First-principles data

tetragonal (P42/nmc) HfO2 with Nd on 6.25% of the cation sites and compensating vacancies on 1.56% of the O sites, clamped to the polar phase's (111) plane at -2% biaxial strain, in its own lowest orientation, one quasi-random Hf30Nd2O63 cell by GGA-PBEsol (remark: the same calculation in r2SCAN+rVV10 missed its lab check; the tetragonal cell is distorted, and is tetragonal only on average) -> energy above the polar Pca2_1 film 7.7 meV per formula unit
P21/c monoclinic phase of HfO₂ with La dopants on 6.25% of cation sites and Ta co-dopants on 6.25%, clamped to the polar phase's (001) plane at -2% biaxial strain, in its own lowest orientation, one quasi-random Hf28La2Ta2O64 cell by GGA-PBEsol (remark: not checked against measurements) -> energy above the polar Pca2_1 film -28.9 meV per formula unit